gaseous CH3NHCHCH2, 10 Pa in 100 Pa of N2 by unimolecular rate theory on ωB97M(2)//PBE0-D3(BJ) (remark: the same calculation in ωB97M-V missed its lab check on main-group rates; faster routes may be missing) → log10 of an upper bound on the total one-step unimolecular decomposition rate in s⁻¹ (100 °C) -24.3, log10 of an upper bound on the total one-step unimolecular decomposition rate in s⁻¹ (200 °C) -15.3, log10 of an upper bound on the total one-step unimolecular decomposition rate in s⁻¹ (300 °C) -9.5, log10 of an upper bound on the total one-step unimolecular decomposition rate in s⁻¹ (400 °C) -5.4, temperature at which an upper bound on the total one-step unimolecular decomposition rate reaches 0.01 s⁻¹ 525 °C
gaseous O3, 10 Pa in 100 Pa of N2 by unimolecular rate theory on ωB97M-V//PBE0-D3(BJ) (remark: this method missed its lab check on main-group rates; unsure, as CCSD(T) disagrees; spin-contaminated) → log10 of an upper bound on the total one-step unimolecular decomposition rate in s⁻¹ (100 °C) -1.4, log10 of an upper bound on the total one-step unimolecular decomposition rate in s⁻¹ (200 °C) 0.5, log10 of an upper bound on the total one-step unimolecular decomposition rate in s⁻¹ (300 °C) 1.8, log10 of an upper bound on the total one-step unimolecular decomposition rate in s⁻¹ (400 °C) 2.7, temperature at which an upper bound on the total one-step unimolecular decomposition rate reaches 0.01 s⁻¹ 80 °C
gaseous Ni(EtCp)2, 10 Pa in 100 Pa of N2 by unimolecular rate theory on ωB97M-V//PBE0-D3(BJ) (remark: this method missed its lab check on main-group rates) → log10 of an upper bound on the total one-step unimolecular decomposition rate in s⁻¹ (100 °C) -19.9, log10 of an upper bound on the total one-step unimolecular decomposition rate in s⁻¹ (200 °C) -12.8, log10 of an upper bound on the total one-step unimolecular decomposition rate in s⁻¹ (300 °C) -8.1, log10 of an upper bound on the total one-step unimolecular decomposition rate in s⁻¹ (400 °C) -4.6, temperature at which an upper bound on the total one-step unimolecular decomposition rate reaches 0.01 s⁻¹ 490 °C
gaseous CH3N(CH3)CCH, 10 Pa in 100 Pa of N2 by unimolecular rate theory on CCSD(T)//PBE0-D3(BJ) (remark: the same calculation in ωB97M-V missed its lab check on main-group rates; faster routes may be missing) → log10 of an upper bound on the total one-step unimolecular decomposition rate in s⁻¹ (100 °C) -20.1, log10 of an upper bound on the total one-step unimolecular decomposition rate in s⁻¹ (200 °C) -11.9, log10 of an upper bound on the total one-step unimolecular decomposition rate in s⁻¹ (300 °C) -6.5, log10 of an upper bound on the total one-step unimolecular decomposition rate in s⁻¹ (400 °C) -2.9, temperature at which an upper bound on the total one-step unimolecular decomposition rate reaches 0.01 s⁻¹ 430 °C